DFT results

- TlInP2 (R3m): SevenNet-l3i5 (machine-learned potential) elastic constant C44 25.75 GPa, Poisson's ratio (Hill average) 0.233, longitudinal speed of sound in a polycrystal 3.777 km/s, transverse speed of sound in a polycrystal 2.229 km/s, elastic Debye temperature 244.6 K
- body-centered cubic columbium, (001) surface plane, film thickness 9.9 Å: GGA-PBE work function 3.57 eV [experiment: work function 4.02 eV (bcc, single crystal, (001) face)]
- PtPdSi₂ (Pmc2₁), (010) biaxial strain ε_∥ = +2.4%, ordered-cell indexing: r²SCAN density of states within about 0.4 eV of the Fermi level 0.231 states/eV per atom
- BeFeNiSi, (110) film, approximately 8 Å thick, with Ga on the outermost Be sites: GGA-PBEsol density of states within about 0.2 eV of the Fermi level 0.521 states/eV per atom, spin polarisation near the Fermi level -7.26 %
- dilithium cuprate (Immm), (010) surface plane, film thickness 3.7 Å: GGA-PBE electron affinity 2.85 eV
- ordered Sn₀.₅Ge₀.₅O₂, (100) film, t_film ≈ 10 Å, surface ∥ parent {110}_tet: PBE+D3(BJ) ionization potential 7.62 eV
- NaCaHSiO₄ (P2₁), neutral Na monovacancy, 32-atom supercell: GGA-PBEsol mean outward shift of the defect site's first shell of neighbours 0.003 Å, largest shift of a host atom 0.325 Å
- LaRhGe₃ (I4mm), (100) surface plane, film thickness 6.6 Å: DFT-LDA work function 4.20 eV